First-principles data

We ran PET-OMat-S (machine-learned potential) on the (010) surface of Co3NiCu3 (Imm2) (3.5 Å film) and found that its specific surface energy is 2.1 J m⁻².
We ran LDA+SOC on rhombohedral BeHgS$_2$(11$\bar{2}$0) (R3m, rhombohedral) (7.5 Å thin film) and found that its E$_{vac}$ − E$_{VBM}$ is 6.1 eV.
We ran r2SCAN meta-GGA on orthorhombic Cu$_3$O$_3$S$_2$Sr$_2$ (Imm2, orthorhombic) (remark: doubtful: the cell and its end members may not have kept one structure) and found that its alloy formation enthalpy from the Immm parent compounds Sr$_2$Cu$_3$O$_5$ and Sr$_2$Cu$_3$S$_5$ is 150.9 meV/atom.
When orthorhombic Al$_3$CuGa$_4$La$_2$ (C222, orthorhombic) is calculated with DFT (PBEsol), the DOS within ~0.4 eV of E$_F$ is 0.317 states/eV per atom.
When a slab model of the (100) surface of HfMgSc (~8 Å thick, outermost Mg replaced by In) is calculated with DFT (PBEsol), the WF is 3.4 eV.
When the point defect $\mathrm{Sb_{W}}$ (site 3 of 3) in trigonal C$_2$N$_3$V$_2$W$_3$ (P3m1, trigonal) (1-in-12 replacement) is calculated with r2SCAN meta-GGA, the DOS within ~0.4 eV of E$_F$ is 0.267 states/eV per atom.
When tetragonal Co$_2$Ge$_2$Pd (P4/mbm, tetragonal) is calculated with DFT (PBEsol), the DOS within ~0.2 eV of E$_F$ is 0.576 states/eV per atom.
When tetragonal GeIn$_5$S$_4$ (I4/m, tetragonal) is calculated with r2SCAN meta-GGA, the a-axis length is 8.943 Å, the unit-cell parameter c is 5.605 Å, the calculated density is 5.741 g/cm³, the mean NN distance is 2.724 Å and the S–neighbour distance averaged over the 6 closest atoms is 2.829 Å.
We ran r2SCAN meta-GGA on a neutral vanadium antisite on the Hf site in trigonal Ga$_2$HfN$_2$V$_3$ (P3m1, trigonal) (supercell size: 32 atoms) and found that its DOS within ~0.4 eV of E$_F$ is 0.675 states/eV per atom.
When NaCa3RuO6 (R-3c) is calculated with vdW-DF2 (remark: not the ground state), the computed max. energy gap near E$_F$ is 0.489 eV and the computed HOMO-LUMO gap is 0.489 eV.
We ran r2SCAN+D3(BJ) on Si substituting for C in Y2CI2 (R-3m) (1 in 7) and found that its a-axis length is 3.906 Å, its unit-cell parameter c is 31.46 Å, its mean distance between the dopant and its 6 nearest neighbours is 2.791 Å and its relative change in volume per atom is 2.782 %.
We ran HSE06 hybrid DFT on a neutral Sc vacancy (site 1 of 4) in Sc5In2AlN8 (C222) (48-atom cell) (remark: doubtful: the run may have ended in a false, metastable or unconverged electronic or spin state) and found that its computed max. energy gap near E$_F$ is 2.352 eV, its computed HOMO-LUMO gap is 0.000 eV, its net spin magnetization integrated over the cell is 0.250 μ_B and its maximum atom-resolved spin moment is 0.128 μ_B.
When As substituting for N (site 3 of 5) in Hf3Zr3CN5 (Pmm2) (1 in 10) is calculated with HSE06 hybrid DFT, the DOS within ~0.4 eV of E$_F$ is 0.237 states/eV per atom.
We ran DFT (PBEsol) on Mg substituting for Ca (14-fold site) in Ca9Sn3O2 (P-3m1) (1 in 18) and found that its substitutional energy is 1.1 eV.
We ran PET-MAD-S 1.6 (machine-learned potential) on ordered Cd₀.₂Hg₀.₈Se₀.₂S₀.₂Te₀.₆ (Pm) and found that its transverse elastic wave velocity in the polycrystal is 1.332 km/s and its Debye temperature (elastic) is 140.1 K.
When orthorhombic As$_2$HfNi(001) (Pnma, orthorhombic) (19.4 Å thin film) is calculated with TASK, the DOS within ~0.2 eV of E$_F$ is 0.458 states/eV per atom.